## monolayer ZrS2 on a polar monolayer of α-In2Se3-type In2Te3, 2×2 on √3×√3 cells, rotated by 30°, the polar layer strained to fit, the polar layer's dipole away from ZrS2, which lies on its sixfold side
r2SCAN+rVV10 results
remark: not checked against measurements
valence band maximum relative to the vacuum above (at 0.40 of the way from Γ to K in the supercell's folded zone): -5.808 eV
proportion of the valence-band-edge state localised in layer 1 from the bottom: 100 %
proportion of the valence-band-edge state localised in layer 2 from the bottom: 0.00 %
CBM energy vs. upper vacuum level (supercell Γ point): -5.313 eV
CBM weight on layer 1 from the bottom: 1 %
CBM weight on layer 2 from the bottom: 99 %

## PtSSe on GaS with the Se plane at the interface (Se-Pt-S upward), AbbA BaC stacking, stacking notation starts at the bottom, capitals mark anions, common in-plane lattice imposed on the layers
r2SCAN+rVV10 results
remark: not checked against measurements
VB maximum position w.r.t. the vacuum above the slab (at 0.20 of the Γ→K segment): -6.642 eV
proportion of the valence-band-edge state localised in layer 1 from the bottom: 7 %
proportion of the valence-band-edge state localised in layer 2 from the bottom: 93 %
conduction band minimum at 0.77 of the way along Γ–K relative to the top vacuum level: -4.904 eV
CBM weight on layer 1 from the bottom: 1 %
CBM weight on layer 2 from the bottom: 99 %